DFT results

Ti2Si3C5 [I-4m2]; r²SCAN; hole effective mass m_h* harmonically averaged over directions: 0.671 mₑ
InGa6P3As4 [R3m], +3% biaxial strain in the (0001) plane; PBEsol; hole effective mass m_h* harmonically averaged over directions: 0.228 mₑ; energy relative to the unstrained structure: 18.57 meV/atom; average in-plane stress (tensile positive): 4.331 GPa
Rb2K2CdBi2 [R-3m]; SCAN; hole effective mass m_h* harmonically averaged over directions: 1.250 mₑ
ordered W0.5Mo0.5Se0.25Te1.75 [P3m1], under uniaxial strain of +2% in the [1-100] direction, other dimensions fixed; TASK; hole effective mass m_h* harmonically averaged over directions: 1.245 mₑ
Ba3Ga2O6 [I4/mmm], under 10 GPa; r²SCAN; hole effective mass m_h* harmonically averaged over directions: 1.180 mₑ
kyanite (Al2SiO5) [P-1], +3% uniaxial strain along [010]; r²SCAN; hole effective mass m_h* harmonically averaged over directions: 2.892 mₑ; energy relative to the unstrained structure: 8.048 meV/atom; uniaxial stress (tension positive): 9.575 GPa
ordered HfSn0.5Si0.5O4 [P2/m]; r²SCAN; hole effective mass m_h* harmonically averaged over directions: 1.880 mₑ
AgNaIn2S4 [I-42m]; r²SCAN (remark: doubtful); hole effective mass m_h* harmonically averaged over directions: 0.655 mₑ
SnAsSe [Pnna]; r²SCAN+rVV10; hole effective mass m_h* harmonically averaged over directions: 0.543 mₑ
rhombohedral KNbO3; SCAN+rVV10 (remark: doubtful); hole effective mass m_h* harmonically averaged over directions: 1.659 mₑ
Be4Zn2Se5Te [P3m1]; PBEsol; hole effective mass m_h* harmonically averaged over directions: 0.373 mₑ
cubic SnO2 [Pa-3], shear strain of +2.25% between the [110] and [001] directions; HSE06 (remark: doubtful); hole effective mass m_h* harmonically averaged over directions: 1.842 mₑ
ordered Ba0.5Sr0.25Ca0.25Te [P2/m]; PBEsol; hole effective mass m_h* harmonically averaged over directions: 0.343 mₑ; G_VRH: 19.85 GPa; VRH Young's modulus: 50.02 GPa; Poisson's ratio (Voigt–Reuss–Hill average): 0.260; v_L (polycrystal): 3.488 km/s
ordered Ba0.25Sr0.75O [Pm-3m]; r²SCAN+rVV10; hole effective mass m_h* harmonically averaged over directions: 0.880 mₑ
As3N5 [C2/c]; PBEsol; hole effective mass m_h* harmonically averaged over directions: 0.967 mₑ
SrCaMgPAs [Cmc21], under biaxial strain of +1.2% in the (100) plane; PBEsol+D3(BJ); hole effective mass m_h* harmonically averaged over directions: 0.512 mₑ